Q: What does WC give for Sr$_2$PbTiO$_6$ (space group I4/m) (remark: doubtful: it includes the strain energy of another functional's geometry)?
A: The energy difference ΔE with respect to the P4mm phase is -45.64 meV atom⁻¹.

Q: What does rigid-ion Morse (force field) give for orthorhombic perovskite barium titanium oxide (remark: doubtful)?
A: The energy difference ΔE with respect to the P4mm phase is -0.01 meV atom⁻¹.

Q: What does PET-OMat-S (machine-learned potential) give for NiFe (space group P4mm) (Cmm2 starting geometry)?
A: The energy difference ΔE with respect to the P4mm phase is 0.00 meV atom⁻¹.

Task: estimate the SCAN result for bismuth scandate (BiScO$_3$) (space group R3m) (remark: doubtful: it includes the strain energy of another functional's geometry).
Answer: energy difference ΔE with respect to the P4mm phase -72.15 meV atom⁻¹

Q: What does MS2 give for rhombohedral potassium niobium oxide?
A: The energy difference ΔE with respect to the P4mm phase is -1.91 meV atom⁻¹.

Task: estimate the optB88-vdW result for cubic barium hafnium sulfide (remark: doubtful: it includes the strain energy of another functional's geometry).
Answer: energy difference ΔE with respect to the P4mm phase -0.11 meV atom⁻¹

Task: estimate the PET-OMat-S (machine-learned potential) result for cubic perovskite lead titanium oxide (Pmmm initial structure).
Answer: energy difference ΔE with respect to the P4mm phase 39.85 meV atom⁻¹

Task: estimate the PBE result for AgBiO$_2$ (space group R$\bar{3}$m) (remark: doubtful: it includes the strain energy of another functional's geometry).
Answer: energy difference ΔE with respect to the P4mm phase -179.5 meV atom⁻¹

Task: estimate the PBE result for WTeO6 (space group Fm-3m).
Answer: energy difference ΔE with respect to the P4mm phase -6.06 meV atom⁻¹

Task: estimate the SevenNet-0 (machine-learned potential) result for ZnBi$_2$TiO$_6$ (space group P4/mmm).
Answer: energy difference ΔE with respect to the P4mm phase 212.2 meV atom⁻¹

Task: estimate the LDA result for Ba$_2$ZrTiO$_6$ (space group Fm$\bar{3}$m) (remark: doubtful: it includes the strain energy of another functional's geometry).
Answer: energy difference ΔE with respect to the P4mm phase -6.01 meV atom⁻¹

Q: What does WC give for NaBiRu$_2$O$_6$ (space group R3) (remark: doubtful: it includes the strain energy of another functional's geometry)?
A: The energy difference ΔE with respect to the P4mm phase is -45.43 meV atom⁻¹.

Q: What does rev-vdW-DF2 give for copper antimony diselenide (CuSbSe$_2$) (space group P2$_1$/m) (remark: doubtful: it includes the strain energy of another functional's geometry)?
A: The energy difference ΔE with respect to the P4mm phase is -116.1 meV atom⁻¹.

Q: What does MACE-MPA-0 (machine-learned potential) give for NaBiO$_2$ (space group R$\bar{3}$m)?
A: The energy difference ΔE with respect to the P4mm phase is 76.37 meV atom⁻¹.

Q: What does r²SCAN give for tausonite (strontium titanium oxide) (initialized in Pm-3m symmetry) (remark: doubtful: it includes the strain energy of another functional's geometry)?
A: The energy difference ΔE with respect to the P4mm phase is 0.07 meV atom⁻¹.

Task: estimate the SevenNet-0 (machine-learned potential) result for copper indium oxide (CuInO$_2$) (space group Pna2$_1$).
Answer: energy difference ΔE with respect to the P4mm phase -160.6 meV atom⁻¹

Task: estimate the PBE+D3 result for AgIn (space group R$\bar{3}$m) (remark: doubtful: it includes the strain energy of another functional's geometry).
Answer: energy difference ΔE with respect to the P4mm phase -29.39 meV atom⁻¹

Q: What does SCAN give for strontium hafnate (SrHfO$_3$) (space group Amm2) (remark: doubtful: it includes the strain energy of another functional's geometry)?
A: The energy difference ΔE with respect to the P4mm phase is 0.07 meV atom⁻¹.

Q: What does SevenNet-0 (machine-learned potential) give for Pb2ZrSnO6 (space group R3m)?
A: The energy difference ΔE with respect to the P4mm phase is -14.49 meV atom⁻¹.

Task: estimate the rigid-ion Morse (force field) result for MgZnO$_2$ (space group R$\bar{3}$m).
Answer: energy difference ΔE with respect to the P4mm phase -1.51 meV atom⁻¹